DFT results

otherwise H-passivated Ge(001)-2×1 surface, reaction B(C2H5)2* → BH(C2H5)* + C2H4(g) (β-hydride elimination; the group's β H atom goes to the B atom that bore the alkyl) at the two atoms of one dimer (Ge-B(C2H5)2 and Ge-H), 2.56 nm² cell by HSE06-D3(BJ)//r²SCAN+rVV10 (remark: not checked against measurements) -> overall reaction energy, products separated 1.78 eV